Computed values

## Heusler LuCu₂In (space group #225), P = 15 GPa
PBEsol results
lowest zone-center optical phonon frequency (negative if imaginary): 157.5 cm^-1